{"compound": "Ag2ZnGeS4", "space_group": "Pmn21, #31", "method": "r2SCAN+rVV10", "theoretical band gap E_g [eV]": 1.20, "experimental value": "Ag2ZnGeS4 (phase not stated): band gap = 2.5 eV (powder)"}
{"compound": "TiGe2TeF6", "space_group": "P1, #1", "method": "r2SCAN+D4", "theoretical band gap E_g [eV]": 0.78}
{"compound": "TlCaF3", "space_group": "Imma", "method": "r2SCAN+rVV10", "theoretical band gap E_g [eV]": 4.52}
{"compound": "Bi2O3", "space_group": "P-3m1, #164", "method": "DFT (r2SCAN)", "theoretical band gap E_g [eV]": 1.69, "experimental value": "Bi2O3 (phase not stated): band gap = 2.8 eV (n-type electrode)"}
{"compound": "AlSi7O5N7", "space_group": "P1", "method": "hybrid DFT (HSE06)", "theoretical band gap E_g [eV]": 6.15}
{"compound": "RbInSi2S6", "space_group": "P1, #1", "method": "r2SCAN+rVV10", "theoretical band gap E_g [eV]": 3.38}
{"compound": "NaP5", "space_group": "P21/m, #11", "method": "DD-r2SCANH", "theoretical band gap E_g [eV]": 1.66}
{"compound": "Ba3(CN2)Cl4", "space_group": "R-3m, #166", "method": "hybrid DFT (HSE06)", "theoretical band gap E_g [eV]": 4.10}
{"compound": "CaMgSn2O6", "space_group": "R3", "method": "DD-r2SCANH with spin-orbit coupling", "theoretical band gap E_g [eV]": 5.84}
{"compound": "Ba2LaN2Cl", "space_group": "Pc, #7", "system": "start: r²SCAN", "method": "GW (G0W0 from r2SCAN)", "theoretical band gap E_g [eV]": 2.15}
{"compound": "Li2CuZn3", "space_group": "P-3m1, #164", "method": "DFT (r2SCAN)", "theoretical band gap E_g [eV]": 0.00}
{"compound": "1T-PtS2", "method": "hybrid DFT (HSE06)", "theoretical band gap E_g [eV]": 1.35, "experimental value": "band gap = 0.95 eV"}
{"compound": "Cs3Nb2Br9", "space_group": "P63/mmc, #194", "method": "hybrid DFT (HSE06)", "theoretical band gap E_g [eV]": 1.17}
{"compound": "SbS2", "space_group": "C2/m, #12", "method": "r2SCAN+rVV10", "theoretical band gap E_g [eV]": 1.45}
{"compound": "Ag4CuI4Br", "space_group": "P21", "method": "hybrid DFT (HSE06)", "theoretical band gap E_g [eV]": 2.39}
{"compound": "Pb2BeO3", "space_group": "R32, #155", "method": "DD-r2SCANH with spin-orbit coupling", "theoretical band gap E_g [eV]": 4.33}
{"compound": "zavaritskite (BiOF)", "method": "hybrid DFT (HSE06)", "theoretical band gap E_g [eV]": 4.52, "experimental value": "band gap = 3.6 eV (direct)"}
{"compound": "NaBaC8", "space_group": "P3m1, #156", "method": "r2SCAN+rVV10", "theoretical band gap E_g [eV]": 0.00}
{"compound": "Li2CaZn", "space_group": "Fm-3m, #225", "method": "DFT (PBEsol)", "theoretical band gap E_g [eV]": 0.00}
{"compound": "MgPuO4", "space_group": "Cmmm", "method": "DFT (r2SCAN)", "theoretical band gap E_g [eV]": 0.66}
{"compound": "Cs3Sn2Br9", "space_group": "Pnma, #62", "method": "hybrid DFT (HSE06)", "theoretical band gap E_g [eV]": 0.84}
{"compound": "Ge2BiP3", "space_group": "Pnma", "method": "r2SCANh", "theoretical band gap E_g [eV]": 1.88}
{"compound": "BaTiGe3O9", "space_group": "P-6c2, #188", "method": "hybrid DFT (HSE06)", "theoretical band gap E_g [eV]": 5.06}
{"compound": "Ca2Pd2H", "space_group": "P4/mmm", "method": "DFT (r2SCAN)", "theoretical band gap E_g [eV]": 0.00}